When siderite (FeCO₃) is calculated with DFT-PBEsol, the average DOS within approximately ±0.4 eV of the Fermi level is 0.655 states/eV per atom, the degree of spin polarisation around E_F is -99.98 % and the largest local magnetic moment (spin contribution) is 3.587 Bohr magnetons. As measured, FeCO3 (R-3c) has an ordered moment of 5 μB (calcite type, for Fe, neutron diffraction).

When a 2D form of hafnium sulfide (HfS₂) is calculated with optB88-vdW, the conduction band minimum below the vacuum level is 5.3 eV.

We ran PET-OMAD-S (machine-learned potential) on ordered In₀.₂₅Al₀.₇₅P in P3m1 and found that its average volume per atom is 22 Å3/atom.

When a 2D form of ordered Sn₀.₅Ge₀.₅Se in P2₁/m (1L) is calculated with DFT (LDA), the conduction band minimum below the vacuum level is 4.4 eV.

When a sheet of InSbTe3 is calculated with DFT-PBE, the a is 4.337 Å, the b-axis length is 7.330 Å, the average nearest-neighbour interatomic distance is 2.974 Å, the vertical distance between the top and bottom atoms is 7.291 Å and the mean Te–neighbor distance (3 nearest neighbors) is 3.018 Å.

When the point defect P_Ge in zinc-blende Sn₀.₅Ge₀.₅ (25% P substitution) is calculated with DFT-PBE (remark: doubtful), the average DOS within approximately ±0.4 eV of the Fermi level is 0.288 states/eV per atom.

We ran r2SCAN+D3(BJ) on AgHgAsS3 in Cc (remark: doubtful: it includes the strain energy of another functional's geometry) and found that its formation energy from the elements is -0.3 eV/atom.

When a (10-10)-oriented slab of molybdenum carbide (MoC) (~8 Å thick) is calculated with DFT-PBEsol, the a is 2.886 Å, the b-axis length is 5.675 Å, the average nearest-neighbour interatomic distance is 2.120 Å and the vertical distance between the top and bottom atoms is 6.135 Å.

When the PbSiGe₂ (100) surface in Pmn2₁ (d_slab = 10.5 Å) is calculated with r2SCAN+SOC (remark: doubtful), the average DOS within approximately ±0.2 eV of the Fermi level is 0.111 states/eV per atom.

When the point defect Liᵢ× in InScSi₂O₇ in C2 (33 atoms/cell) is calculated with DFT-PBE, the maximum atomic displacement in the host lattice is 0.581 Å.

We ran HSE06@PBE on the CaC₂-I (110) surface in I4/mmm (d_slab = 8.1 Å) and found that its IP is 5.8 eV.

When the (100) surface of WMo in Cmmm (7.9 Å film) is calculated with DFT-PBE, the average DOS within approximately ±0.2 eV of the Fermi level is 1.343 states/eV per atom.

We ran DFT-PBEsol on the point defect Hg_In in ordered CuIn₀.₅Ga₀.₅O₂ in P-3m1 (1 out of 4) and found that its a is 3.136 Å, its c is 11.59 Å, its average bond length at the dopant site (6 nearest neighbors) is 2.277 Å and its change in average atomic volume is 1.134 %.

We ran DFT-PBE on the point defect Bi_Ta in cesium tantalum chloride (Cs₂TaCl₆) in Fm-3m (1 out of 4) (remark: doubtful: the average over energy may be far from the value at the Fermi level itself, and can even change the other way) and found that its average DOS within approximately ±0.4 eV of the Fermi level is 0.327 states/eV per atom.

We ran DFT-PBE on the point defect V_W× (site 1 of 2) in ordered W₀.₇₅Mo₀.₂₅Si₂ in P2/m (24-atom cell, μ_i = μ_i(pure element)) and found that its defect formation enthalpy ΔH_f is 3.1 eV.

When a 2D form of CrSbS₃ in P3m1 (thickness of 3 layers) is calculated with DFT (LDA) (remark: doubtful), the work function Φ is 5.3 eV.